diamond(100)-(2×1), with one H on each dimer atom, band of the C-H stretch of CH bonded to three C (mixed with the motion of the slab's own bonds; 16 modes per cell), 1.0 nm² cell; r2SCAN+rVV10 (remark: not checked against measurements); out-of-plane IR intensity per cell: 160 km/mol
β-Si3N4(0001) with 6.0 NH2 and 6.0 NH per nm², band of the twist of NH2 bonded to two Si (mixed with the Mo-N stretch of N bonded to Mo and Si; the higher in wavenumber of 2 such; one mode per cell) at the reacting site after the step N-H* + MoF6 → N-MoF5* + HF, 1.5 nm² cell; rev-vdW-DF2 (remark: not checked against measurements; the product may have lower forms); out-of-plane IR intensity per cell: 16 km/mol
Si(001)-(2×1):H surface (termination intact outside the sites involved), band of the antisymmetric deformation of SiH3 bonded to Ge (mixed with the antisymmetric deformation of SiH3 bonded to Si; 2 modes per cell) at the reacting site after the step Si2H6(g) → SiH3* + SiH3* (at neighbouring atoms of two dimers in one row (bare Si and bare Ge)), slab model with a cell area of 2.4 nm²; r2SCAN+rVV10 (remark: not checked against measurements; this method's intensities are noisy on Si and Ge, and weak ones by twofold or more; the product may have lower forms); out-of-plane IR intensity per cell: 0.6 km/mol
(101)-oriented alpha-cristobalite SiO₂ with 4.9 Q3 Si-OH surface sites per nm², band of the O-H stretch of OH bonded to Si (2 modes per cell) at the reacting site before the step O-H* + Hf(MeCp)2Me(OMe) → O-Hf(MeCp)2(OMe)* + CH4, slab model with a cell area of 1.6 nm²; PBEsol (remark: not checked against measurements; rough, from few k-points); integrated IR absorption intensity per cell, summed over both in-plane polarisations: 790 km/mol
GaN(0001), with three Cl for every four top Ga atoms, band of the Ga-Cl stretch of Cl bonded to Ga (mixed with the motion of the slab's own bonds; 3 modes per cell), slab model with a cell area of 1.0 nm²; PBEsol (remark: not checked against measurements; the slab has an unscreened polarization field; less sure, as it couples to atoms that were held; rough, from few k-points); integrated IR absorption intensity per cell, summed over both in-plane polarisations: 16 km/mol
hydroxylated m-HfO₂(1̄11) surface (OH coverage: 2.3 nm⁻² terminal, 2.3 nm⁻² bridging), band of the O-H stretch of hydrogen-bonded OH bonded to two Hf (one mode per cell) at the reacting site before the step O-H* + SiMe3Cl → O-SiMe3* + HCl, slab model with a cell area of 1.3 nm²; r2SCAN+rVV10 (remark: not checked against measurements); out-of-plane IR intensity per cell: 38 km/mol
amorphous Al₂O₃ surface model (OH coverage = 7.2 nm⁻²), band of the symmetric C-H stretch of CH3 bonded to Si (3 modes per cell) at the reacting site after the step O-H* + SiMe3(NMe2) → O-SiMe3* + HNMe2, slab model with a cell area of 1.1 nm²; rev-vdW-DF2 (remark: not checked against measurements; one small patch, and a learned potential made the glass; the product may have lower forms); out-of-plane IR intensity per cell: 6.3 km/mol
AlN(10-10), with one NH2 on each top Al and one H on each top N, band of the Al-N stretch of NH2 bonded to Al (mixed with the motion of the slab's own bonds; one mode per cell) at the reacting site after the step N-H* + SiMe3(NMe2) → N-SiMe3* + HNMe2, 0.9 nm² cell; rev-vdW-DF2 (remark: not checked against measurements; the product may have lower forms); out-of-plane IR intensity per cell: 19 km/mol
dimerized Ge(100)-(2×1) slab with one Ge–OH and one Ge–H bond per dimer (all Ge–OH on the same side of the row), band of the bend of OH bonded to Ge (4 modes per cell), slab model with a cell area of 1.3 nm²; PBEsol (remark: not checked against measurements); out-of-plane IR intensity per cell: 130 km/mol